Simulation summary

We ran HSE on a complex of selenium on the arsenic site and oxygen on the arsenic site (SeAs–OAs) in zincblende GaAs (charge +1, spin 1/2, about Cs symmetry, nucleus: As with 4 Ga at 2.45 to 2.47 Å, 10.24 Å from the atom with the most spin) (remark: this charge is never the stable one; the isotropic part lacks core polarization; in a test radical the isotropic part was over 25% off the all-electron value) and found that its ⁷⁵As isotropic hyperfine coupling constant a_iso is 7.23 MHz and its axial hyperfine interaction parameter b for ⁷⁵As (where A∥ = a + 2b) is 1.59 MHz.
When a complex of gallium on the silicon site and arsenic on the silicon site (GaSi–AsSi) in low quartz (SiO2) (charge -1, spin 1/2, about C1 symmetry, nucleus: As with 4 O at 1.69 to 1.88 Å, part of the defect and with the most spin) is calculated with DD-PBE0 on HSE06 geometries (remark: this charge is never the stable one; the isotropic part lacks core polarization), the ⁷⁵As isotropic hyperfine coupling constant a_iso is 4134 MHz and the axial hyperfine interaction parameter b for ⁷⁵As (where A∥ = a + 2b) is 101 MHz.